Calculated properties

* an interstitial O2 molecule in amorphous In-Ga-Zn oxide (In:Ga:Zn = 3:1:1): HSE06 (relaxed in HSE06) (remark: a learned potential made the glass; not checked against measurements, and a related check on crystals missed) site-to-site spread (1σ) in the 0/-2 transition level for sites next to voids 0.19 eV, site-to-site spread (1σ) in the -1/-2 transition level for sites next to voids 0.27 eV